Simulation summary

HgPt₄Te₃ (Pm) by r2SCAN meta-GGA => formation energy -0.24 eV/atom
Y₂BiScS₆ (Ibca) by r2SCAN meta-GGA => formation energy -1.83 eV/atom
La₃Al₅O₁₂ garnet by HSE06 hybrid DFT => formation energy -3.31 eV/atom
TlInO₂(OH)₂ (P2₁/c) by HSE06+D3 => formation energy -1.16 eV/atom
CsGaSe₂ (I-42d) by r2SCAN meta-GGA => formation energy -1.09 eV/atom
Zr₅Cd₂PbB₈ (P3m1) by r2SCAN meta-GGA => formation energy -0.79 eV/atom
Ag8AuTa7F48 (C2/m) by r2SCAN meta-GGA => formation energy -2.76 eV/atom
Ba₂Zr₇O₁₆ (R-3) by r2SCAN meta-GGA => formation energy -3.66 eV/atom
Pt₂CuIn (P4/mmm) by HSE06 hybrid DFT => formation energy -0.51 eV/atom
Ti₂MoN₃ (P-3m1) by r2SCAN meta-GGA => formation energy -1.37 eV/atom
Ca₃ScAlSiS₈ (P2₁/m) by r2SCAN meta-GGA => formation energy -1.87 eV/atom
Ir₈Ge₇B (Pm) by r2SCAN meta-GGA => formation energy -0.28 eV/atom